Crystal; Symmetry; Theory; Mean Bader basin volume V_Bader of Y [Å^3]; Mean Bader basin volume V_Bader of Ir [Å^3]; Mean Bader basin volume V_Bader of Zn [Å^3]
Y₄IrZn₃; P4/mmm, #123; r2SCAN meta-GGA; 16.5; 29.4; 26.6